DFT results

* Ir(111)-(2×2) with 0.25 ML of O in fcc sites, Ir atom (bonded to 5 C, and to O and 3 Ir of the surface) of intact adsorbed (1,3-cyclohexadiene)(methylcyclopentadienyl)iridium, coverage 0.98 per nm²: r²SCAN ΔSCF on r²SCAN+rVV10 geometries (remark: not checked against measurements; partly dissociated, with a bond stretched by over 18%; a bond of the surface opens; less sure for a transition metal in a compound) core-level Ir 4f7/2 binding-energy shift (relative to Ir bonded to 9 C in gaseous Ir(MeCp)(chd), after adding the adsorbate-free surface's work function) 0.22 eV, initial-state part of the Ir 4f7/2 shift (relative to Ir bonded to 9 C in gaseous Ir(MeCp)(chd), after adding the adsorbate-free surface's work function) 2.75 eV, final-state (screening) part of the Ir 4f7/2 shift (relative to Ir bonded to 9 C in gaseous Ir(MeCp)(chd), after adding the adsorbate-free surface's work function) -2.53 eV